We ran HISS on near-interface V_O, monoclinic HfO₂(001) on amorphous SiO₂ (d = 0.5 Å from interface 2 into m-HfO₂) (remark: one site in one model; the same calculation in HSE06 missed its lab check) and found that its transition level above valence band of monoclinic HfO2 (0/-1) is 5.88 eV and its transition level above valence band of monoclinic HfO2 (-1/-2) is 6.49 eV.